Computed values

With PET-OMat-S (machine-learned potential), we obtain for PtFe5 [#123] an average volume per atom of 12.5 Å³ per atom.

Calculations on LiAlHf2O6 [P4/mmm] with r2SCAN yield a heat of formation of -2.61 eV per atom.

Calculations on L12 VIr3 with LDA yield a heat of formation of -0.48 eV per atom.

With PBE, we obtain for Nb2CN [#166] a density of 7.912 g/cm³ and a mean distance to the closest neighbouring atom of 2.205 Å.

With SevenNet-0 (machine-learned potential), we obtain for GeSn3S7Te [#160] a heat of formation of -0.31 eV per atom.

With PET-OMat-S+D3(BJ) (machine-learned potential), we obtain for GaAl6Sb7 [#119] a heat of formation of -0.06 eV per atom.

Calculations on Cd3BiNAs2 [P-6m2] (at 3 GPa) with PBE yield a N(E) within ~0.2 eV of EF of 0.258 states/eV per atom.

With PET-OMAD-S (machine-learned potential), we obtain for MgHgTe10 [#12] (under 4 GPa pressure) an average volume per atom of 27.9 Å³ per atom.

Calculations on WMoO4 [P-6m2] (-1% biaxial strain in the (0001) plane) with PBE+D3(BJ) yield an electron band mass of 0.65 m_0.

With PBEsol, we obtain for Cu2SSe [#156] ((0001) biaxial strain, ε = -0.75%) an average volume per atom of 17.4 Å³ per atom.

Calculations on ZrZn2In [#123] with revPBE yield a N(E) within ~0.2 eV of EF of 0.365 states/eV per atom and an average electron speed at the Fermi level of 5.890 10⁵ m/s.

With PBE, we obtain for a 2D sheet of Re3S5Se (remark: doubtful) an electron work function of 4.04 eV.

Calculations on TiSnS4 [P-3m1] (+2.4% biaxial strain in the (0001) plane) with PBE+D3(BJ) (remark: without LO-TO splitting) yield a highest phonon wavenumber at q = 0 (without LO–TO splitting) of 355 1/cm.

Calculations on GeSi5N8 [#6] (uniaxial [010] strain of +3%) with PET-MAD-S 1.6 (machine-learned potential) yield an average volume per atom of 10.9 Å³ per atom.

Calculations on RhIr3O8 [#10] with MACE-MPA-0 (machine-learned potential) yield a heat of formation of -0.95 eV per atom.

Calculations on MnCo7 [#123] ((001) biaxial strain, ε = +3%) with PBEsol yield a theoretical energy gap of 0.00 eV.